Computed values

diffusion of Te along the Σ11 (113)[1-10] symmetric tilt GB in fcc Rh by PBEsol (remark: the same calculation in r2SCAN missed its lab check) → Te–V pair migration energy along [1-10] (Rh sites) 1.35 eV, Te–V pair migration energy along [33-2] (Rh sites) 2.28 eV